{"formula": "ordered Ga0.5Al0.5As0.5Sb0.5", "sg": "R3m", "case": "under biaxial strain of +0.8% in the (0001) plane", "xc": "PBE", "strain normal to the (0001) plane [%]": -0.384}
{"formula": "ordered In0.625Al0.375N", "sg": "P3m1", "case": "under biaxial strain of +0.8% in the (0001) plane", "xc": "PBE", "strain normal to the (0001) plane [%]": -0.482}
{"formula": "Zr3Si3N8", "sg": "R3", "case": "under biaxial strain of +1.2% in the (0001) plane", "xc": "PBEsol", "strain normal to the (0001) plane [%]": -0.573}
{"formula": "CdCl2-type NiCl2", "case": "under biaxial strain of -1.5% in the (0001) plane", "xc": "PBE+D3(BJ)", "strain normal to the (0001) plane [%]": 0.998}
{"formula": "Hg3Zn3SeTe5", "sg": "P3m1", "case": "under biaxial strain of +1% in the (0001) plane", "xc": "r2SCAN", "strain normal to the (0001) plane [%]": -0.656}
{"formula": "CdZnO2", "sg": "P3m1", "case": "-0.5% biaxial strain in the (0001) plane", "xc": "PBEsol", "strain normal to the (0001) plane [%]": 0.506}
{"formula": "LiOsO3", "sg": "R-3c", "case": "under biaxial strain of -0.75% in the (0001) plane", "xc": "PBE", "strain normal to the (0001) plane [%]": 0.898}
{"formula": "ordered Ta0.5Nb0.5Fe2In", "sg": "R-3m", "case": "under biaxial strain of -1.2% in the (0001) plane", "xc": "PBE", "strain normal to the (0001) plane [%]": 0.905}